Computed values

## trigonal ordered MoSSe0.5Te0.5 (P3m1), (0001) biaxial strain, ε = +1%
LDA results
remark: doubtful: the gap is so narrow that the bands may be crossed or inverted
calculated E_gap: 0.1 eV

## rhombohedral BaTiO3, (0001) biaxial strain, ε∥ = +2.4%, ε⊥ = 0
r2SCANh results
calculated E_gap: 3.9 eV
measured: unstrained BaTiO3 (phase not stated): band gap 3.41 eV (polycrystal, thermal gap extrapolated to 0 K from high-temperature redox enthalpies, high-temperature equilibrium conductivity)